1. Si, complex of a substitutional Se atom and a lattice vacancy, charge +1, spin 1/2, about Cs symmetry, nucleus: Si with 4 Si at 2.34 to 2.38 Å, 5.92 Å from the atom with the most spin, mean of 2 alike: HSE06 hybrid DFT (remark: the isotropic part lacks core polarization) ²⁹Si isotropic hyperfine coupling constant -18.0 MHz, axial spin-dipolar term b of the ²⁹Si A-tensor (A∥ = a_iso + 2b) -3.28 MHz